DFT results

compound	method	remark	0 K thermochemical threshold energy [eV]
dissociative electron ionisation of an isolated TiH2F2 molecule into TiHF2⁺, atomic hydrogen and 2 outgoing electrons	PBE0-D3(BJ)//ωB97X-D3(BJ)	not checked against measurements	11.26
the gas-phase dissociative ionization e⁻ + GaCpMe → GaCp⁺ + CH3 + 2 e⁻	B2GP-PLYP-D3(BJ)//ωB97X-D3(BJ)	not checked against measurements	8.39
the gas-phase dissociative electron attachment e⁻ + HfFCl → HfF + Cl⁻	PBE0-D3(BJ)//ωB97X-D3(BJ)	not checked against measurements	1.52
SbO(OH)⁻ + O dissociation channel of electron attachment to an isolated SbO2(OH) molecule	r²SCAN-D4//ωB97X-D3(BJ)	not checked against measurements	0.98